{"formula": "Hf2Ir3Si (hafnium iridium silicide)", "sg": "R-3m", "xc": "r2SCAN", "unscreened Drude plasma energy [eV]": 4.67, "smallest principal Drude plasma energy ħω_p [eV]": 3.86, "lowest plasmon energy ħω_pl [eV]": 21.22, "localised surface plasmon Q factor (−ε_1/ε_2) for 633 nm light": 0.03, "total solar absorptance of an opaque surface [%]": 41, "T_lum (film thickness 10 nm) [%]": 24}
{"formula": "Sc6Pt5Al intermetallic", "sg": "P2/m", "xc": "r2SCAN", "unscreened Drude plasma energy [eV]": 4.66, "smallest principal Drude plasma energy ħω_p [eV]": 4.41, "lowest plasmon energy ħω_pl [eV]": 12.66, "localised surface plasmon Q factor (−ε_1/ε_2) for 633 nm light": 0.48, "total solar absorptance of an opaque surface [%]": 41, "T_lum (film thickness 10 nm) [%]": 46}